DFT results

| crystal | symmetry | method | minimum first-shell distance around Sn [angstrom] | longest center-to-vertex distance in the Sn coordination polyhedron [angstrom] |
|---|---|---|---|---|
| SnSi4 | #8 | PBEsol | 2.514 | 2.591 |
| SnSiO4 | C2 | PBEsol | 1.917 | 1.945 |
| SnSi5Ge6 | #5 | PBEsol | 2.588 | 2.601 |
| TiMo2SnSe8 | C2/m | PBEsol | 2.738 | 2.756 |
| Au9HgSn2 | #5 | r2SCAN | 2.889 | 3.156 |
| SnSSe | #11 | PBE+D3(BJ) | 2.592 | 2.719 |
| HfSnSe4 | #12 | PBE+D3(BJ) | 2.697 | 2.791 |
| SnGeSi10 | #8 | PBE | 2.528 | 2.580 |
| SnGeSiN4 | #6 | PBE | 1.995 | 2.106 |
| SnReS4 | #10 | r2SCAN+rVV10 | 2.590 | 2.596 |
| Sn2GeSi | #6 | PBE | 2.616 | 2.893 |
| Au3In2Sn3 | #6 | PBE | 2.790 | 3.303 |
| CuIn2Sn2 | #15 | PBEsol | 2.718 | 3.236 |
| SnGe2Si3N8 | Pm | PBEsol | 1.953 | 2.035 |
| SnGe2O6 | #15 | PBEsol | 1.990 | 2.142 |
| Sn3PtS6Se2 | Cm | r2SCAN+D3(BJ) | 2.551 | 2.679 |
| MoSn2S6 | #12 | rev-vdW-DF2 | 2.560 | 2.630 |
| SnSiGe2 | #8 | PBEsol | 2.585 | 2.663 |
| Sn3Ge4Si3 | Cm | r2SCAN | 2.586 | 2.655 |
| Ge3Sn3Si2 | #8 | PBE | 2.609 | 2.890 |
| SnPtS4 | C2/m | PBE+D3(BJ) | 2.558 | 2.580 |
| NbSnS2Se2 | #10 | PBE+D3(BJ) | 2.611 | 2.743 |
| SnSi7C8 | #8 | PBEsol | 2.084 | 2.130 |
| SnGa4Se7 | #7 | r2SCAN | 2.775 | 3.085 |
| SnGeSb4Te8 | #8 | PBE+D3(BJ) | 2.977 | 3.292 |
| Ca2SnTeO6 | C2/m | PBE | 2.093 | 2.134 |
| SnSi3O8 | #12 | r2SCAN | 2.000 | 2.036 |
| SnGeTe2 | #8 | PBEsol | 3.047 | 3.223 |
| Ni3Au3Sn2 | Pm | PBEsol | 2.542 | 3.130 |
| CoNi3Cu2Sn2 | Pm | PBEsol | 2.607 | 2.687 |
| Ag3Cu3Sn2 | #6 | LDA | 2.697 | 3.010 |
| SnSi7 | #8 | r2SCAN | 2.511 | 2.552 |